First-principles data

HSE06 at r²SCAN's lattice run on 4H-SiC (P63mc), Cl on C's site next to N on C's site, 4H polytype, charge 0, C1 symmetry (remark: the structure may be metastable in r2SCAN) finished: mean separation of the defect's nitrogen atom from 3 neighbouring silicon atoms = 1.755 Å
transition-state theory on RPBE//r²SCAN+rVV10 run on dimerized Si0.5Ge0.5(100) with OH at the Si end and H at the Ge end of each dimer, on alternating sides of the row, etch step (*Ge)(*GeH)(*Si)Si(OH) + HF(g) + HF(g) → (*Ge)(*GeH)SiF(OH) + *SiH + HF(g) (HF breaking the Si-Si back bond, with a second HF as the proton's relay), 1.22 nm² surface cell, reaction at Si breaking its 2.36 Å bond, initial-state bond distances 1.66 Å (O), 2.36 Å (Si), 2.40 Å (Ge) and 2.47 Å (Ge) (remark: r2SCAN+rVV10 missed its lab check on barriers; one random arrangement of the alloy) finished: decadic logarithm of the barrier-crossing rate constant in s⁻¹ from the adsorbed state at 25 °C = -12.0, decadic logarithm of the barrier-crossing rate constant in s⁻¹ from the adsorbed state at 250 °C = -1.4, decadic logarithm of the barrier-crossing rate constant in s⁻¹ from the adsorbed state at 600 °C = 4.3
PBE0-D3(BJ) on r²SCAN+rVV10 geometries run on Si2N2O in non-crystalline form, one H2 molecule, lowest-energy interstitial site of one cell, centre 2.7 Å from the nearest pristine host atom, shortest contact with the host H···N 2.36 Å (remark: not checked against measurements; a learned potential made the glass) finished: solution energy E_sol (gas-phase reference, negative = bound) = -0.12 eV
transition-state theory on RPBE//r²SCAN+rVV10 run on chlorine-passivated silicon (001) surface with 2×1 periodicity, reaction GeH4(g) + Cl* → GeH3* + HCl(g) (exchange with a surface group; the two bonds swap partners) at a surface Si atom, 2.36 nm² surface cell (remark: not checked against measurements) finished: log10(rate/s⁻¹) per free site from the gas at 1 Torr, 400 °C = -16.5, log10(rate/s⁻¹) per free site from the gas at 1 Torr, 600 °C = -11.9, log10(rate/s⁻¹) per free site from the gas at 1 Torr, 800 °C = -9.0, log10(rate/s⁻¹) per free site from the gas at 1 Torr, 1000 °C = -7.0